Calculated properties

Crystal, Space group, Theory, n, Linear birefringence, measured
Cs2LuF5, Imm2, "r2SCAN, of the electrons alone, at long wavelengths", 1.524, 0.013, -
LiRaCl3, R-3c, "PBEsol, of the electrons alone", 1.860, 0.005, -
RbSc2NTe2, P4/mmm, "r2SCAN, of the electrons alone, at long wavelengths", 2.891, 0.629, -
K3Bi2(AsO4)3, C2/c, "r2SCAN, of the electrons alone, at long wavelengths", 1.861, 0.045, -
Li2ZrF6, C2/c, "r2SCAN, of the electrons alone, at long wavelengths", 1.554, 0.049, -
NaScTi2O6, Pmn21, "HSE06, of the electrons alone, at long wavelengths", 2.262, 0.073, -
SmZrF7, P21/c, "r2SCAN, of the electrons alone, at long wavelengths", 1.499, 0.009, -
Cs2ZnF4, Pnma, "r2SCAN, of the electrons alone, at long wavelengths", 1.485, 0.015, -
K2SeO3, P-3, "r2SCAN, of the electrons alone, at long wavelengths", 1.584, 0.059, -
antimony selenide iodide, P3m1, "r2SCAN, of the electrons alone, at long wavelengths", 3.181, 1.102, -
orthorhombic bismuth metasilicate, Cmc21, "r2SCAN, of the electrons alone, at long wavelengths", 2.133, 0.141, -
lithium metagermanate, Cmc21, "r2SCAN, of the electrons alone, at long wavelengths", 1.694, 0.036, "refractive index = 1.73 (orthorhombic, at 589 nm)"
magnesium indium telluride, I-4, "r2SCAN, of the electrons alone, at long wavelengths", 2.708, 0.049, -
MgPtO3, R3c, "r2SCAN, of the electrons alone", 2.856, 0.133, -
KAlSi2O6, P21, "PBEsol, of the electrons alone, at long wavelengths", 1.538, 0.014, "KAlSi2O6 (leucite, I41/a): refractive index = 1.509 (at 589 nm, 294 K), size of the birefringence = 0.001 (at 589 nm, approximate)"
Na4SnO3, Cc, "r2SCAN, of the electrons alone, at long wavelengths", 1.867, 0.047, -
breyite (monocalcium silicate), P-1, "r2SCAN, of the electrons alone, at long wavelengths", 1.673, 0.031, "refractive index = 1.632 (wollastonite, at 589 nm, single listed value), size of the birefringence = 0.014 (wollastonite, single crystal, at 589 nm)"
Na3AgBr4, Pm-3m, "r2SCAN, of the electrons alone", 1.825, 0.000, -
BaNd2PtO5, P4/mbm, "r2SCAN, of the electrons alone, at long wavelengths", 2.284, 0.079, -
LuBi(BO3)2, R-3, "r2SCAN, of the electrons alone, at long wavelengths", 1.973, 0.111, -
Nb2O5, C2, "PBEsol, of the electrons alone, at long wavelengths", 2.410, 0.042, "Nb2O5 (B, C2/c): refractive index = 2.64 (at 632.8 nm)"
GeCl2, Pnma, "r2SCAN, of the electrons alone, at long wavelengths", 1.972, 0.324, -
calcium zirconium hexafluoride, P42/m, "PBEsol, of the electrons alone, at long wavelengths", 1.601, 0.022, -
lutetium disilicate, Fd-3m, "r2SCAN, of the electrons alone, at long wavelengths", 1.954, 0.000, Lu2Si2O7 (C2/m): refractive index = 1.74 (Ce-doped)